Simulation summary

Calculations on Y3Pt2Sn4 (space group C2/m) with r2SCAN meta-GGA yield an average QTAIM atomic volume of Y of 16.8 Å^3, an average QTAIM atomic volume of Pt of 29.3 Å^3 and an average QTAIM atomic volume of Sn of 27.9 Å^3. With r2SCAN meta-GGA, we obtain for orthorhombic La2Cu3Ag (space group Fmmm) an average QTAIM atomic volume of La of 23.1 Å^3, an average QTAIM atomic volume of Cu of 20.0 Å^3 and an average QTAIM atomic volume of Ag of 24.6 Å^3. Calculations on monoclinic Li2Ti2O5 (space group C2/m) with r2SCAN meta-GGA yield an average QTAIM atomic volume of Li of 3.3 Å^3, an average QTAIM atomic volume of Ti of 7.8 Å^3 and an average QTAIM atomic volume of O of 17.4 Å^3. With r2SCAN meta-GGA, we obtain for tetragonal LaRu4P3 (space group P4/mmm) an average QTAIM atomic volume of La of 20.8 Å^3, an average QTAIM atomic volume of Ru of 15.7 Å^3 and an average QTAIM atomic volume of P of 15.2 Å^3. With r²SCAN+rVV10, we obtain for tetragonal K7O2BrCl2 (space group I4/mmm) an average QTAIM atomic volume of K of 22.1 Å^3, an average QTAIM atomic volume of O of 19.8 Å^3, an average QTAIM atomic volume of Br of 47.3 Å^3 and an average QTAIM atomic volume of Cl of 42.7 Å^3. With r2SCAN meta-GGA, we obtain for Ag8In2Al (space group C2/m) an average QTAIM atomic volume of Ag of 19.0 Å^3, an average QTAIM atomic volume of In of 19.6 Å^3 and an average QTAIM atomic volume of Al of 12.3 Å^3. Calculations on spinel CdCr2Se4 (space group Fd-3m) with r2SCAN meta-GGA yield an average QTAIM atomic volume of Cd of 21.8 Å^3, an average QTAIM atomic volume of Cr of 11.0 Å^3 and an average QTAIM atomic volume of Se of 28.6 Å^3. With r²SCAN+rVV10, we obtain for FrSnSe3 (space group P-1) an average QTAIM atomic volume of Fr of 43.6 Å^3, an average QTAIM atomic volume of Sn of 19.1 Å^3 and an average QTAIM atomic volume of Se of 36.7 Å^3. Calculations on Ni3Rh2 (space group I4/mmm) with r2SCAN meta-GGA yield an average QTAIM atomic volume of Ni of 10.7 Å^3 and an average QTAIM atomic volume of Rh of 14.2 Å^3. With r²SCAN+U, we obtain for monoclinic Ca15NiIr4O24 (space group C2) an average QTAIM atomic volume of Ca of 11.6 Å^3, an average QTAIM atomic volume of Ni of 10.6 Å^3, an average QTAIM atomic volume of Ir of 11.5 Å^3 and an average QTAIM atomic volume of O of 13.4 Å^3. Calculations on Zr7As2P2 (space group Imm2) with r2SCAN meta-GGA yield an average QTAIM atomic volume of Zr of 17.1 Å^3, an average QTAIM atomic volume of As of 24.9 Å^3 and an average QTAIM atomic volume of P of 22.7 Å^3. Calculations on FeNi4Rh (space group P6/mmm) with r2SCAN meta-GGA yield an average QTAIM atomic volume of Fe of 10.3 Å^3, an average QTAIM atomic volume of Ni of 11.0 Å^3 and an average QTAIM atomic volume of Rh of 15.0 Å^3.